Formula & Space group & System & Method & Remark & Result \\
\hline
PbSi$_{2}$ & P3m1 & in the SnSi$_{2}$ lattice & r²SCAN & - & ⟨d$_{NN}$⟩ 2.435 Å; average nearest-neighbor distance at the 4-coordinate Pb site 2.615 Å \\
Y$_{3}$Sc$_{2}$InN$_{6}$ & P3m1 & (0001) biaxial strain, ε$_{∥}$ = +1%, ε$_{⊥}$ = 0 & PBE & - & ⟨d$_{NN}$⟩ 2.371 Å; shortest Y–neighbor distance in the first coordination shell 2.403 Å; first-shell Y bond distance (max.) 2.446 Å \\
PtSb4 & Ccce & on the lattice of PtPb4 & LDA & - & ⟨d$_{NN}$⟩ 2.849 Å; average nearest-neighbor distance at the 2-coordinate Sb site 2.870 Å \\
Ce2SnO6 & P-3m1 & - & PBEsol & doubtful & ⟨d$_{NN}$⟩ 2.252 Å; cell parameter along the c axis 9.219 Å; average nearest-neighbor distance at the 8-coordinate Sn site 2.240 Å \\
Mn2FePt3 & Pmmm & on the lattice of Mn2FeNi3 & PBEsol & - & ⟨d$_{NN}$⟩ 2.432 Å; average nearest-neighbor distance at the 12-coordinate Pt site 2.463 Å \\
Ga$_{3}$Al$_{3}$NAs$_{5}$ & Pmm2 & (001) biaxial strain, ε$_{∥}$ = +1.6%, ε$_{⊥}$ = 0 & PBE & - & ⟨d$_{NN}$⟩ 2.407 Å; shortest Ga–neighbor distance in the first coordination shell 2.203 Å; first-shell Ga bond distance (max.) 2.486 Å \\
BaCaGe$_{2}$O$_{6}$ & P4/mmm & in the BaCaSn$_{2}$O$_{6}$ lattice & PBEsol & - & ⟨d$_{NN}$⟩ 2.174 Å; average nearest-neighbor distance at the 6-coordinate Ge site 2.040 Å \\
WMoN$_{2}$ & Pmm2 & +1.5% strain along the [100] axis, no transverse cell relaxation & r²SCAN & - & ⟨d$_{NN}$⟩ 2.178 Å; shortest W–neighbor distance in the first coordination shell 2.156 Å; first-shell W bond distance (max.) 2.205 Å \\
TiPtS$_{4}$ & P3m1 & in the SnPtS$_{4}$ lattice & PBE+D3(BJ) & - & ⟨d$_{NN}$⟩ 2.437 Å; average nearest-neighbor distance at the 6-coordinate Ti site 2.471 Å \\
MgBi$_{2}$TiO$_{6}$ & R3 & (0001) biaxial strain, ε$_{∥}$ = +1.6%, ε$_{⊥}$ = 0 & LDA & - & ⟨d$_{NN}$⟩ 2.032 Å; shortest O–neighbor distance in the first coordination shell 1.889 Å; first-shell O bond distance (max.) 2.414 Å \\
PtNi$_{3}$Ge$_{2}$Si$_{2}$ & Pm & (100) biaxial strain, ε$_{∥}$ = +3.6%, ε$_{⊥}$ = 0 & PBEsol & - & ⟨d$_{NN}$⟩ 2.357 Å; shortest Ge–neighbor distance in the first coordination shell 2.426 Å; first-shell Ge bond distance (max.) 2.888 Å \\
TlGaS2 & - & sheet, on the lattice of TlGaSe2 & PBEsol & - & ⟨d$_{NN}$⟩ 2.509 Å; thickness between the outermost atoms 4.807 Å; average nearest-neighbor distance at the 3-coordinate S site 2.509 Å \\
MoReS$_{2}$Se$_{2}$ & Cm & (100) biaxial strain, ε$_{∥}$ = +1.6%, ε$_{⊥}$ = 0 & PBE+D3(BJ) & - & ⟨d$_{NN}$⟩ 2.433 Å; shortest Mo–neighbor distance in the first coordination shell 2.403 Å; first-shell Mo bond distance (max.) 2.585 Å \\
ZrHfS2Se2 & - & sheet, on the lattice of ZrPtS2Se2 & PBE & - & ⟨d$_{NN}$⟩ 2.564 Å; thickness between the outermost atoms 3.331 Å; average nearest-neighbor distance at the 6-coordinate Hf site 2.599 Å \\
MnFePtNi5 & Immm & +2% uniaxial strain along [001], other dimensions held & PBEsol & - & ⟨d$_{NN}$⟩ 2.532 Å; shortest Ni–neighbor distance in the first coordination shell 2.532 Å; first-shell Ni bond distance (max.) 2.554 Å \\
Re$_{2}$S$_{3}$Se & - & free-standing 2D crystal & r²SCAN & - & ⟨d$_{NN}$⟩ 2.407 Å; thickness between the outermost atoms 3.331 Å; unit-cell edge length a 3.065 Å; b lattice parameter 5.823 Å; average nearest-neighbor distance at the 6-coordinate Re site 2.438 Å \\
Co2RuSi & Fm-3m & on the lattice of Co2FeSi & LDA & - & ⟨d$_{NN}$⟩ 2.377 Å; average nearest-neighbor distance at the 8-coordinate Ru site 2.377 Å \\
In3GaN3As & P3m1 & +4.5% shear strain between [0001] and [11-20] & PBEsol & - & ⟨d$_{NN}$⟩ 2.187 Å; shortest In–neighbor distance in the first coordination shell 2.137 Å; first-shell In bond distance (max.) 2.204 Å \\
high-temperature hexagonal CsCuCl$_{3}$ & - & in the CsCuBr$_{3}$ lattice & PBEsol & - & ⟨d$_{NN}$⟩ 2.684 Å; average nearest-neighbor distance at the 2-coordinate Cl site 2.439 Å \\
Cr$_{2}$In & I4/mmm & +3.6% shear, axes [100] and [001] & r²SCAN & - & ⟨d$_{NN}$⟩ 2.485 Å; shortest Cr–neighbor distance in the first coordination shell 2.333 Å; first-shell Cr bond distance (max.) 2.423 Å \\
zinc-blende CdTe & F$\bar{4}$3m & +4.5% shear, axes [110] and [001] & PBEsol & - & ⟨d$_{NN}$⟩ 2.801 Å; shortest Cd–neighbor distance in the first coordination shell 2.801 Å; first-shell Cd bond distance (max.) 2.824 Å \\
LaAlO$_{3}$ & P3m1 & in the LaScO$_{3}$ lattice & PBE & - & ⟨d$_{NN}$⟩ 2.078 Å; average nearest-neighbor distance at the 4-coordinate Al site 2.049 Å \\
Nb$_{2}$CO$_{2}$ & - & free-standing 2D crystal, isotropic in-plane strain of -1% & PBEsol & - & ⟨d$_{NN}$⟩ 2.094 Å; thickness between the outermost atoms 4.661 Å; shortest Nb–neighbor distance in the first coordination shell 2.074 Å; first-shell Nb bond distance (max.) 2.173 Å \\
K$_{2}$Na$_{2}$OI$_{2}$ & I4/mmm & (001) biaxial strain, ε$_{∥}$ = +3.6%, ε$_{⊥}$ = 0 & PBEsol & - & ⟨d$_{NN}$⟩ 2.618 Å; shortest Na–neighbor distance in the first coordination shell 2.219 Å; first-shell Na bond distance (max.) 2.219 Å \\
MoWTe$_{4}$ & - & free-standing 2D crystal, isotropic in-plane strain of +0.75% & LDA & - & ⟨d$_{NN}$⟩ 2.700 Å; thickness between the outermost atoms 3.586 Å; shortest W–neighbor distance in the first coordination shell 2.703 Å; first-shell W bond distance (max.) 2.705 Å \\
Li$_{2}$NbVO$_{6}$ & R3 & in the Li$_{2}$NbBiO$_{6}$ lattice & PBEsol & - & ⟨d$_{NN}$⟩ 1.881 Å; average nearest-neighbor distance at the 6-coordinate V site 1.957 Å \\
LaNi$_{3}$Pb$_{2}$ & P6/mmm & in the LaRu$_{3}$Pb$_{2}$ lattice & PBE & - & ⟨d$_{NN}$⟩ 2.849 Å; average nearest-neighbor distance at the 8-coordinate Ni site 2.841 Å \\
TiIrO$_{4}$ & Cmmm & +3.6% shear, axes [010] and [100] & PBE & - & ⟨d$_{NN}$⟩ 1.989 Å; shortest O–neighbor distance in the first coordination shell 1.987 Å; first-shell O bond distance (max.) 2.000 Å \\
CaGa$_{2}$As$_{2}$ & P2$_{1}$/c & in the BaGa$_{2}$As$_{2}$ lattice & PBEsol & - & ⟨d$_{NN}$⟩ 2.627 Å; average nearest-neighbor distance at the 8-coordinate Ca site 3.338 Å \\
MgCu$_{2}$SiSe$_{4}$ & Pmn2$_{1}$ & -4.5% strain along the [100] axis, no transverse cell relaxation & r²SCAN & - & ⟨d$_{NN}$⟩ 2.328 Å; shortest Mg–neighbor distance in the first coordination shell 2.515 Å; first-shell Mg bond distance (max.) 2.549 Å \\
TiSnF$_{8}$ & - & free-standing 2D crystal, isotropic in-plane strain of +1% & PBE & - & ⟨d$_{NN}$⟩ 1.894 Å; thickness between the outermost atoms 3.792 Å; shortest F–neighbor distance in the first coordination shell 1.780 Å; first-shell F bond distance (max.) 2.109 Å \\
Mg$_{2}$CdZn$_{5}$Se$_{8}$ & R3m & (0001) biaxial strain, ε$_{∥}$ = -3%, ε$_{⊥}$ = 0 & PBE & - & ⟨d$_{NN}$⟩ 2.469 Å; shortest Cd–neighbor distance in the first coordination shell 2.589 Å; first-shell Cd bond distance (max.) 2.619 Å \\